SevenNet-0 (machine-learned potential) gives ordered Ge₀.₂₅Si₀.₇₅ in #160 a mean atomic volume of 21 Å3/atom.